Calculated properties

formula, space group, system, method, remark, result
rhombohedral LAO, -, "Cu_i migration, +1 charge state", CCSD(T) embedded in RPA+, this method missed its lab check, energy barrier for migration in three dimensions 1.15 eV
LaPt3Al2, No. 191, "(10-10)-oriented surface, LaPt termination above Al and, on the other side, Al termination above 2 Pt", DFT (r2SCAN), -, mean E_surf 1.63 J/m2; mean surface stress (fxx + fyy)/2 (tension positive) 2.8 N/m
La3CuSnSe7, No. 173, point defect Zr_La, r²SCAN+rVV10 with HSE06 band edges, -, "zero-phonon line for hole capture in charge state 0 1.65 eV; relaxation energy E_rel (hole capture, initial charge 0) 0.26 eV; average phonon energy ⟨ħω⟩ for hole trapping at a defect of charge 0 18 meV; lower limit of the Huang-Rhys parameter for hole capture at q = 0 14.9; classical barrier for nonradiative hole capture in charge state 0 1.83 eV; free-to-bound emission peak (radiative hole capture, initial q = 0) 1.38 eV"
Sr2IrN2, No. 139, "(110)-oriented surface, Sr2IrN2 termination above Sr2IrN2", DFT (r2SCAN), -, azimuthally averaged tensile surface stress 1.0 N/m
normal spinel magnesium orthotitanate, No. 227, "point defect Va_O, under the most favorable growth conditions for the defect", r²SCAN with HSE06 band edges, -, formation energy at the VBM for charge state +2 -4.41 eV; formation energy at the VBM for charge state +1 -1.98 eV; formation energy at the VBM for charge state 0 2.25 eV; formation energy at the VBM for charge state -1 8.63 eV
Sr4SbAsO, No. 107, point defect Va_As, hybrid DFT (HSE06), -, trap level Et − Ev (+3/+2) 0.13 eV; trap depth Ec − Et (+3/+2) 1.61 eV; trap level Et − Ev (+2/+1) 0.89 eV; trap depth Ec − Et (+2/+1) 0.85 eV; trap level Et − Ev (+1/0) 1.73 eV; trap depth Ec − Et (+1/0) 0.01 eV
Ni3PdSi4, No. 11, isolated Zn solute atom, DFT (r2SCAN), it replaces Si, enthalpy of dissolution per solute atom at saturation 0.26 eV; volume difference relative to the pure host 0.8 Å³ per solute atom
Be2Si2AsP3, No. 5, vanadium replacing Be, r²SCAN with HSE06 band edges, further charges may be stable, "zero-phonon line for hole capture in charge state 0 1.21 eV; relaxation energy E_rel (hole capture, initial charge 0) 0.17 eV; average phonon energy ⟨ħω⟩ for hole trapping at a defect of charge 0 35 meV; lower limit of the Huang-Rhys parameter for hole capture at q = 0 4.8; classical barrier for nonradiative hole capture in charge state 0 1.59 eV; free-to-bound emission peak (radiative hole capture, initial q = 0) 1.04 eV"
PrErH2Cl4, No. 187, "point defect O_Cl, Wyckoff 2i, x = 2/3, y = 1/3, z = 0.14", r²SCAN+rVV10 with HSE06 band edges, 4f levels left out, trap level Et − Ev (+1/0) 2.78 eV; trap depth Ec − Et (+1/0) 2.22 eV; trap level Et − Ev (0/-1) 2.85 eV; trap depth Ec − Et (0/-1) 2.15 eV
TiSn3O8, No. 71, "point defect Sb_Sn, Wyckoff site 2b, x = 0, y = 0.5, z = 0.5", r²SCAN with HSE06 band edges, further charges may be stable, luminescence band width at 300 K for capture of a hole by the defect with charge 0 0.56 eV
Sc4PdAg3, P4/mmm, "(110) surface, ending in Sc4PdAg3 over Sc4PdAg3", DFT (r2SCAN), -, outward relaxation of surface Sc atoms relative to the slab center 0.00 Å; outward relaxation of surface Pd atoms relative to the slab center -0.30 Å; outward relaxation of surface Ag atoms relative to the slab center -0.17 Å
LaCuO3, R-3c, "(11-20) surface, ending in 2 O over O", DFT (r2SCAN), -, azimuthally averaged tensile surface stress 1.6 N/m
La4Zr3O12, No. 2, "(010)-oriented surface, O termination above ZrO", DFT (r2SCAN), -, azimuthally averaged tensile surface stress -0.9 N/m
Li3SbO4, P2/c, "N on O's site, site 4g at 0.28 0.4 0.51", hybrid DFT (HSE06), -, trap level Et − Ev (+1/0) 0.98 eV; trap depth Ec − Et (+1/0) 4.17 eV; trap level Et − Ev (0/-1) 2.22 eV; trap depth Ec − Et (0/-1) 2.92 eV
La2Mg4IrPd, No. 38, "(100)-oriented surface, Mg termination above LaPd", DFT (r2SCAN), -, work function φ 3.28 eV
Ba2Sr3As4, No. 14, "point defect C_As, 4e site (0.0, 0.11, 0.61)", r²SCAN+rVV10 with HSE06 band edges, -, trap level Et − Ev (+1/0) 0.57 eV; trap depth Ec − Et (+1/0) 0.72 eV; trap level Et − Ev (0/-1) 0.97 eV; trap depth Ec − Et (0/-1) 0.32 eV
SrAs2O6, No. 162, point defect Va_O, r²SCAN with HSE06 band edges, -, "zero-phonon line for hole capture in charge state +1 3.05 eV; relaxation energy E_rel (hole capture, initial charge +1) 1.92 eV; average phonon energy ⟨ħω⟩ for hole trapping at a defect of charge +1 50 meV; lower limit of the Huang-Rhys parameter for hole capture at q = +1 38.4; classical barrier for nonradiative hole capture in charge state +1 0.17 eV; free-to-bound emission peak (radiative hole capture, initial q = +1) 1.14 eV"
Gd2Ti2O7 (gadolinium titanate), No. 36, "(110)-oriented surface, O termination above Ti", DFT (r2SCAN), -, site-projected magnetic moment of the outermost Gd atoms 6.81 Bohr magnetons
Sr5Co2N4, No. 130, "(110)-oriented surface, a half layer of Sr termination above CoN2", DFT (r2SCAN), -, energy of filled surface states above the top of the valence band 0.13 eV; azimuthally averaged tensile surface stress 0.2 N/m
Na5Hf2F13, No. 12, point defect Ta_Hf, r²SCAN with HSE06 band edges, -, N_unpaired (q = +1) 0.00; N_unpaired (q = 0) 1; N_unpaired (q = -1) 2
4H-SiC, P63mc, "Er on C's site, site 2a at 0 0 0.19, in the growth that favours it most", r²SCAN with HSE06 band edges, further charges may be stable, defect formation enthalpy with the Fermi energy at midgap 10.28 eV
orthorhombic silicon diselenide, -, point defect Cr_Si, hybrid DFT (HSE06), -, trap level Et − Ev (0/-1) 0.88 eV; trap depth Ec − Et (0/-1) 1.82 eV
Y3Au3Bi4, I-43d, Te on Bi's site, hybrid DFT (HSE06), -, trap level Et − Ev (+1/0) 0.74 eV; trap depth Ec − Et (+1/0) 0.00 eV
Dy2ZnS4, No. 62, "point defect Va_Zn, under the most favorable growth conditions for the defect", r²SCAN with HSE06 band edges, -, formation energy at the VBM for charge state +4 0.55 eV; formation energy at the VBM for charge state +3 0.70 eV; formation energy at the VBM for charge state +2 0.89 eV; formation energy at the VBM for charge state +1 1.84 eV; formation energy at the VBM for charge state 0 2.41 eV; formation energy at the VBM for charge state -1 2.98 eV
ordered GeTe0.25Se0.75, No. 31, "(100)-oriented surface, Ge2Se2 termination above Ge2TeSe and, on the other side, Ge2TeSe termination above Ge2Se2", r²SCAN+rVV10, -, mean E_surf 0.28 J/m2; mean surface stress (fxx + fyy)/2 (tension positive) -0.1 N/m
Ca5Mg4Rh4, No. 87, "(100)-oriented surface, a half layer of Ca termination above Rh", DFT (r2SCAN), -, azimuthally averaged tensile surface stress 0.6 N/m
CuMg2GaS4, No. 121, point defect Zn_Ga, r²SCAN with HSE06 band edges, further charges may be stable, "zero-phonon line energy E_ZPL for capture of an electron by the defect with charge 0 2.25 eV; dFC (electron capture, initial charge state 0) 0.15 eV; photoluminescence peak energy for radiative recombination of a conduction-band electron with the defect in charge state 0 2.10 eV; free-to-bound emission linewidth at 300 K (electron capture in charge state 0) 0.21 eV"
ordered Mg0.5Zn0.5Se, No. 8, "vanadium replacing Mg, under growth conditions most conducive to the defect, on the 2a site at (0.25, 0, 0.74)", r²SCAN+rVV10 with HSE06 band edges, -, defect formation enthalpy with the Fermi energy at midgap 1.02 eV
Y2V2O7, Fd-3m, "neutral V vacancy, V-rich", r²SCAN+U, -, formation energy E_f 6.51 eV
Sc3In3ZrSe8, No. 166, "point defect Mg_Sc, under the most favorable growth conditions for the defect", r²SCAN+rVV10 with HSE06 band edges, -, defect formation enthalpy with the Fermi energy at midgap 0.08 eV
CdGa4As4Se, No. 160, "point defect In_Cd, under the most favorable growth conditions for the defect", r²SCAN with HSE06 band edges, -, formation energy at the VBM for charge state +1 -0.63 eV; formation energy at the VBM for charge state 0 0.48 eV
RhGeTe, Pbca, Sb on Te's site, r²SCAN with HSE06 band edges, -, trap level Et − Ev (0/-1) 0.08 eV; trap depth Ec − Et (0/-1) 0.58 eV